Calculated properties

Within hybrid DFT (HSE06), PHSeS (P1) is found to have a computed direct gap Eg^dir of 0.14 eV, a computed band gap in the presence of spin-orbit coupling of 0.10 eV and a computed min. direct gap (incl. SOC) of 0.10 eV.